r²SCAN gives a tellurium divacancy in zinc blende CdTe (F-43m, cubic) (charge +2) (remark: such values missed their lab check, which had only other elements) a Cd 3d binding-energy shift from the defect-free crystal in the initial-state approximation (average of 2 atoms 5.1 Å from the defect center) of 0.22 eV, a Cd 3d binding-energy shift from the defect-free crystal in the initial-state approximation (average of 2 atoms 5.3 Å from the defect center) of 0.36 eV, a Te 3d binding-energy shift from the defect-free crystal in the initial-state approximation (average of 2 atoms 5.4 Å from the defect center) of 0.17 eV, an initial-state Cd 3d BE shift vs. pristine bulk (one atom, 5.7 Å from defect center) of 0.79 eV, an initial-state Te 3d BE shift vs. pristine bulk (one atom, 6.4 Å from defect center) of 0.38 eV and an initial-state Te 3d BE shift vs. pristine bulk (one atom, 6.9 Å from defect center) of 0.59 eV.